{"formula": "N on O's site in a stack of monoclinic HfO2(010) between Pt(111) electrodes", "case": "at interface 1, 1.3 Å away from the last atomic plane of the electrode, bonded to 2×Hf and 1×Pt, 9.4×10¹³ cm⁻²", "xc": "LAK", "remark": "one site in one model; the defect moves or rebonds away from this site; run without spin", "defect-induced gain in Bader electrons of the electrode": -0.05, "Bader effective charge of the N atom (negative = electrons gained) [e]": -1.06}
{"formula": "gold", "sg": "Fm-3m, #225", "case": "exchange of a solute Sb atom with a neighboring Au vacancy, jump distance 2.92 Å, fractional displacement (0, 0.5, 0.5)", "xc": "RPBE + a wind-force scattering model", "remark": "the same calculation in r2SCAN missed its lab check", "electron-wind coefficient K = Z*_wind ρ for current along the jump (negative for a push along the electron flow) [micro-ohm cm]": -527}